DFT results

DD-PBE0 on HSE06 geometries predicts that the Ge_Al–Be_Al pair in wurtzite AlN (P6₃mc) (charge +1, spin 1/2, about C1 symmetry, nucleus: Al with 4 N at 1.87 to 1.90 Å, 1.89 Å from the atom with the most spin) has an aluminum-27 nuclear quadrupole coupling eQV_zz/h of 5.11 MHz and a Voronoi spin population of the atom of -0.002 electrons.

DD-PBE0 on HSE06 geometries gives the Zr_Al–Zn_Al pair in alpha-Al₂O₃ (R3̄c) (charge -1, spin 1/2, about C1 symmetry, nucleus: Al with 6 O at 1.81 to 2.00 Å, 3.29 Å from the atom with the most spin) an aluminum-27 nuclear quadrupole coupling eQV_zz/h of -4.24 MHz and a Voronoi spin population of the atom of 0.005 electrons.